DFT results

HSE06 on r²SCAN+rVV10 geometries predicts that sulfur-substituted Zn0.67Mg0.33O in the layered hexagonal structure held planar, with 4.17% of anion sites occupied by S (cell and ions relaxed to zero stress, single Zn32Mg16O46S2 SQS cell) (remark: not checked against measurements) has an E_VBM − E_VBM(wurtzite), aligned at the anions of 0.32 eV and a conduction band minimum relative to that of the wurtzite phase, anion-aligned of 0.10 eV.

HSE06 on r²SCAN+rVV10 geometries predicts that rock-salt AlN co-doped with 25 at.% Zn and 25 at.% Sn (cation basis) (cell and ions relaxed to zero stress, single Al24Zn12Sn12N48 SQS cell) (remark: not checked against measurements) has an E_VBM − E_VBM(wurtzite), aligned at the anions of -0.36 eV and a conduction band minimum relative to that of the wurtzite phase, anion-aligned of 0.87 eV.

HSE06 on r²SCAN+rVV10 geometries gives yttrium-doped zinc blende AlN, 16.7 at.% on the cation sublattice (cell and ions relaxed to zero stress, single Al40Y8N48 SQS cell) (remark: not checked against measurements) an E_VBM − E_VBM(wurtzite), aligned at the anions of 0.04 eV and a conduction band minimum relative to that of the wurtzite phase, anion-aligned of -0.46 eV.

HSE06 on r²SCAN+rVV10 geometries predicts that layered hexagonal ZnO doped with 8.33 cat% Mn, held flat (cell and ions relaxed to zero stress, single Zn44Mn4O48 SQS cell) (remark: not checked against measurements) has an E_VBM − E_VBM(wurtzite), aligned at the anions of 0.25 eV and a conduction band minimum relative to that of the wurtzite phase, anion-aligned of 0.06 eV.